DFT results

[r2SCAN shifted to the HSE06 gap] Bi3VO7 (P-1, no. 2): long-wavelength refractive index = 2.24, electronic contribution to the dielectric constant = 5.00, 589 nm refractive index = 2.32, long-wavelength refractive-index anisotropy = 0.058, birefringence (λ = 589 nm) = 0.067, Abbe number = 21